First-principles data

At the r2SCAN-D4//ωB97X-D3(BJ) level, the gas-phase dissociation AlH(NiPr2) → AlH + NiPr2 (remark: not checked against measurements) shows a D_0 of 2.55 eV. According to DD-RSH-CAM (Thomas-Fermi range), amorphous oxide of indium, gallium and zinc, metal atomic ratio 3:1:2 (remark: a learned potential made the glass; this method's gaps are too wide, to judge by measurements; larger cells give narrower gaps) has a calculated E_g with tail states of 3.78 eV. At the r2SCAN+rVV10 level, a (001)-oriented ferroelectric KNbO₃ film (P4mm) sandwiched between short-circuited TiC(001) electrodes (17 cation planes thick, ending in NbO2, rock-salt TiC strained to fit the film, abrupt single-domain model, planes counted from the interface that the polarization points away from) (remark: not checked against measurements; the electrode is strained by up to 8.1%) shows a Bader charge averaged over the cations in cation plane 1 of 2.72 e, a Bader charge averaged over the cations in cation plane 2 of 0.83 e, a Bader charge averaged over the cations in cation plane 3 of 2.85 e, a Bader charge averaged over the cations in cation plane 4 of 0.83 e, a Bader charge averaged over the cations in cation plane 5 of 2.85 e and a Bader charge averaged over the cations in cation plane 6 of 0.83 e. At the r2SCAN-D4//PBE0-D3(BJ) level, the gas-phase reaction TiMeCl3 → TiCl3 + Me shows a BDE_298 of 226.3 kJ mol⁻¹. According to HSE06, a Ga vacancy with added H near the interface of amorphous SiO2 on amorphous InGaZnO4 (model 2) (in the amorphous InGaZnO₄, 2.4 Å away from interface 1) (remark: one site in one model; the defect moves or rebonds away from this site) has a net spin magnetic moment in charge state 0 of 0.00 Bohr magnetons, a closest-neighbor bond length of the H atom, to O, charge state 0 of 0.989 angstrom and an IAO atomic charge of H for the defect in charge state 0 of 0.38 e. At the PBEsol level, the band of the C-C stretch of CH3 bonded to C (mixed with the skeletal bend at Ru bonded to C and 9 Ru; one mode per cell) at the reacting site before the step Et* + H* → C2H6 (earlier: C2H6 dissociates at a bond to H) on bare Ru(0001) (1.0 nm² cell) shows an average bond length for the stretching mode of 1.533 angstrom. At the PBE0-D3(BJ) on r2SCAN+rVV10 geometries level, the reaction Si-O + NH3 → Si-NH2 + H-O of one molecule with one Si-O bond in organosilicate glass (SiCOH) with one methyl group to three Si (modelled as Si30C10O55H30) (at one 1.62 Å bond picked for a low transition state, with the attacked Si bonded to 4 O, and the leaving O to 2 Si at an angle of 122° to the bond) (remark: barely checked against measurements; the glass is a bond-switching model; probably about 0.2 eV too low, to judge by coupled cluster on molecules; the starting state may be no true minimum) shows an activation barrier ΔE‡ referenced to the molecule's most stable precursor state at the bond of 1.16 eV. According to r2SCAN ΔSCF, an O atom (neighbours Ga at 1.86 Å (which has 5 O), Ga at 2.01 Å (5 O), In at 2.11 Å (5 O); H at 2.21 Å; 2.21 Å from the defect) at an O vacancy holding one H (charge -1; as H on metal; the missing O was bonded to 1 In, 1 Ga and 1 Zn; nearest metals In at 1.5 Å, Ga at 1.6 Å, Ga at 2.6 Å, Ga at 3.5 Å and Ga at 3.6 Å) in amorphous InGaZnO4 (remark: not checked against measurements; a learned potential made the glass; the structure isn't a minimum in HSE06; metals trap two of the electrons, and in HSE06 such forms are almost never as stable as charge +1; without the cell's charged background, about 0.2 eV higher per unit of positive charge) has a ΔE_B(O 1s) with respect to the pristine-film O average of -0.91 eV.